Simulation summary

With r²SCAN, we obtain for the W_{In} defect in indium gallium zinc oxide [P2/m, No. 10] (cation-ordered supercell, global-minimum configuration found per charge state) (remark: a doubtful state; its two charges lie on unlike sites or axes; not checked against measurements) a (3+/2+) level relative to the valence band maximum of 1.21 eV, a pressure coefficient of the (+3/+2) transition level relative to the valence band maximum of -44 meV/GPa and a d[E_C − ε(+3/+2)]/dP of 64 meV/GPa. With r2SCAN+rVV10, we obtain for the etch step (*O)3Si(OH) + H2O(g) → (*O)2Si(OH)2 + *OH (H2O breaking the Si-O back bond) on amorphous SiO2 with 4.1 OH per nm² (at a site where one Si atom starts bonded to O at 1.59, O at 1.61, O at 1.64, O at 1.65 Å, 1.45 nm² cell) (remark: not checked against measurements; one patch of a glass that a learned potential made; one site of one small amorphous model; the surface is metastable, as it has a lower form) an E_ads before reaction (negative = bound) of -0.75 eV, an energy change from the separated reactants to the product of -1.12 eV and a best-site reaction energy, ΔE_r, with the separated reactants as the zero of energy of -1.27 eV.